| Compound | Symmetry | experimental value | Theory | Bulk elastic modulus [GPa] |
|---|---|---|---|---|
| Nd₃FeO₆ | Cmc2₁, No. 36 | - | r²SCAN | 136 |
| LaSb₃S₆ | P2₁/m, No. 11 | - | r2SCAN+rVV10 | 33 |
| HoScOs | Pnma, No. 62 | - | r²SCAN | 108 |
| Ta₃Nb₂Ru | Imma, No. 74 | - | r²SCAN | 215 |
| NdAlGe | I4₁md, No. 109 | - | r²SCAN | 83 |
| RbCd₄P₃ | R-3m, No. 166 | - | r2SCAN+rVV10 | 47 |
| kagome-staircase Ni₃V₂O₈ | - | bulk modulus 139 GPa (kagome staircase, orthorhombic, 298 K, third-order Birch-Murnaghan fit, hydrostatic data up to 7.6 GPa, synchrotron powder XRD) | r2SCAN+U+rVV10 | 146 |
| ThIr₃B₂ | P6/mmm, No. 191 | - | PBEsol | 276 |
| Zr3Be2B4 | C2/m | - | r²SCAN | 197 |
| Sc₂TaOs₃ | Cmmm, No. 65 | - | r²SCAN | 217 |
| KC₂O₂N₅ | P-1, No. 2 | - | r²SCAN | 17 |
| Mn6ZnGeN2 | P4/mmm | - | r²SCAN | 109 |
| CaAu₂In | P6₃/mmc, No. 194 | - | r²SCAN | 77 |
| SnGeO4 | Cmmm | - | r²SCAN | 230 |
| Ru4Rh5 | I4/mmm | - | r²SCAN | 303 |
| Rb2SnO2 | P212121 | - | r2SCAN+rVV10 | 26 |